{"compound": "monoclinic PtCuZn3", "space_group": "C2/c", "method": "PBEsol", "D(E) averaged from about 0.2 eV below to about 0.2 eV above EF [states/eV per atom]": 0.304, "shear modulus (VRH average) [GPa]": 45.02, "Young's modulus E in the Hill approximation [GPa]": 123.0, "Poisson's ratio (Hill)": 0.366, "aggregate compressional wave velocity VP [km/s]": 4.329, "shear sound speed (polycrystalline) [km/s]": 1.992}
{"compound": "SrMgAg2Zn2", "space_group": "P-3m1", "method": "PBEsol", "D(E) averaged from about 0.2 eV below to about 0.2 eV above EF [states/eV per atom]": 0.408}
{"compound": "orthorhombic TiIr2(010)", "space_group": "Cmmm", "system": "film 5.9 angstroms in thickness", "method": "optB88-vdW", "D(E) averaged from about 0.2 eV below to about 0.2 eV above EF [states/eV per atom]": 1.064}
{"compound": "V2CoPd", "space_group": "P4/mmm", "system": "(110) surface, 7.4 Å film", "method": "WC", "D(E) averaged from about 0.2 eV below to about 0.2 eV above EF [states/eV per atom]": 1.097}
{"compound": "Ni2SnSb", "system": "(010) film, about 10 Å thick (on the ordered crystal's own axes)", "method": "HISS", "D(E) averaged from about 0.2 eV below to about 0.2 eV above EF [states/eV per atom]": 0.419}
{"compound": "orthorhombic CuPSe(001)", "space_group": "Pnma", "system": "film 8.0 angstroms in thickness", "method": "r²SCAN+SOC", "D(E) averaged from about 0.2 eV below to about 0.2 eV above EF [states/eV per atom]": 0.554}
{"compound": "orthorhombic WV2IrO8(100)", "space_group": "Imm2", "system": "film 9.8 angstroms in thickness", "method": "HSE06", "D(E) averaged from about 0.2 eV below to about 0.2 eV above EF [states/eV per atom]": 0.053, "spin polarisation of the electronic states near the Fermi level [%]": -61.95, "maximum local spin moment [μB]": 1.592}
{"compound": "tetragonal Hf2IrSi2(100)", "space_group": "P4/mbm", "system": "film 12.4 angstroms in thickness", "method": "LDA", "D(E) averaged from about 0.2 eV below to about 0.2 eV above EF [states/eV per atom]": 0.356}
{"compound": "hexagonal Pt2AuCu", "space_group": "P63/mmc", "method": "vdW-DF-cx", "D(E) averaged from about 0.2 eV below to about 0.2 eV above EF [states/eV per atom]": 0.499}
{"compound": "tetragonal Y2Sc2Ge2N(100)", "space_group": "I4/mmm", "system": "film 10.6 angstroms in thickness", "method": "LDA", "D(E) averaged from about 0.2 eV below to about 0.2 eV above EF [states/eV per atom]": 0.640}
{"compound": "CaCu2Si", "space_group": "P63/mmc", "system": "(10-10) surface, 10.5 Å film", "method": "MGGAC", "remark": "doubtful", "D(E) averaged from about 0.2 eV below to about 0.2 eV above EF [states/eV per atom]": 0.389}
{"compound": "monoclinic NiCo2Se4(010)", "space_group": "C2/m", "system": "film 8.9 angstroms in thickness", "method": "LDA", "D(E) averaged from about 0.2 eV below to about 0.2 eV above EF [states/eV per atom]": 0.732}
{"compound": "B20 NiSi", "space_group": "P213", "method": "r2SCAN", "D(E) averaged from about 0.2 eV below to about 0.2 eV above EF [states/eV per atom]": 0.311}
{"compound": "orthorhombic TaNb2(010)", "space_group": "Cmmm", "system": "film 20.8 angstroms in thickness", "method": "PBEsol", "D(E) averaged from about 0.2 eV below to about 0.2 eV above EF [states/eV per atom]": 1.418}
{"compound": "ZrCoSi", "space_group": "P21/m", "system": "(010) surface, 7.5 Å film", "method": "LDA", "D(E) averaged from about 0.2 eV below to about 0.2 eV above EF [states/eV per atom]": 0.836}
{"compound": "rhombohedral Sc4RhAu2Ag(10-10)", "space_group": "R-3m", "system": "film 4.1 angstroms in thickness", "method": "r²SCAN+SOC", "remark": "doubtful", "D(E) averaged from about 0.2 eV below to about 0.2 eV above EF [states/eV per atom]": 1.003}